DFT results

The band of the symmetric C-H stretch of CH3 bonded to Si (2 modes per cell) at the reacting site after the step O-H* + SiMe3(OMe) → O-SiMe2(OMe)* + CH4 on SiO₂(101) (α-cristobalite, 4.9 single silanols/nm²) (lateral cell size 1.6 nm²) was studied in r2SCAN+rVV10 (remark: the product may have lower forms), where its ⟨d⟩ of the stretching bonds equals 1.094 Å and its Cartesian force constant of the bonded pair projected onto the bond axis equals 30.1 eV/Å². Within GGA-PBEsol, the band of the antisymmetric C-H stretch of CH3 bonded to C (12 modes per cell) at the reacting site after the step N-H* + Mo(NtBu)2(NMe2)2 → N-Mo(NtBu)2(NMe2)* + HNMe2 on β-Si₃N₄(0001) with 6.0 NH₂/nm² and 6.0 NH/nm² (lateral cell size 1.5 nm²) (remark: the product may have lower forms) is found to have a ⟨d⟩ of the stretching bonds of 1.103 Å. Within r2SCAN+rVV10, the band of the symmetric C-H stretch of CH3 bonded to Si (one mode per cell) at the reacting site after the step SiH3CH3(g) → SiH3* + CH3* (at the two atoms of one dimer (bare Si and bare Si)) on Si(001)-(2×1) surface terminated with hydrogen except at the reaction site (lateral cell size 2.4 nm²) (remark: the product may have lower forms) is found to have a ⟨d⟩ of the stretching bonds of 1.092 Å and a Cartesian force constant of the bonded pair projected onto the bond axis of 30.5 eV/Å².